Calculated properties

compound  system  method  remark  site-averaged scandium effective coordination number  average bond length around scandium [Å]  average Bader effective charge of Sc [e]  Sc–Sc nearest-neighbour separation [Å]  nearest oxygen vacancy–scandium distance [Å]  mean bond-vector change far from the dopant atoms [Å]
m-HfO2 (-111) slab in vacuum (P21/c, 6 cation layers)  Sc-doped in the top cation layer, 2 Sc on Hf sites and 1 oxygen vacancy per 44 Å², unpassivated  r2SCAN+rVV10  not checked against measurements  5.3  2.106  2.09  3.24  2.25  0.01